Computed values

Co1 Ge1 Ni3 Si3 [Pm, #6] was studied in DFT-PBEsol, where its cell volume per atom equals 12 A^3/atom.
A neutral zirconium antisite on the titanium site in O9 Pb3 Ti2 Zr1 [Cmm2, #35] (relative to the pure elements, supercell of 30 atoms) was studied in optB86b-vdW (remark: doubtful: it includes the strain energy of another functional's geometry), where its energy of formation equals -0.7 eV.
A neutral missing copper atom in Ba2 Cu1 Hg1 O4 [P4/mmm, #123] (relative to the pure elements, supercell of 32 atoms) was studied in MACE-MPA-0 (machine-learned potential), where its energy of formation equals 0.9 eV.
Within DFT-PBEsol, a substitutional zirconium impurity at the titanium site (site 2 of 2) in Hf1 Si8 Ti3 [C222, #21] (1/6 substitution) is found to have a density of states within about 0.4 eV of the Fermi energy of 0.330 states/eV per atom.